compound; symmetry; system; method; refractive index at 589 nm, if that lies below the direct gap; birefringence at 589 nm, if that lies below the direct gap
BaSrZrNbO₆; R-3, #148; gap: HSE06, wavelength: 589, thickness: 500; r²SCAN with independent particles and HSE06's gap, at 589 nm; 2.58; 1.029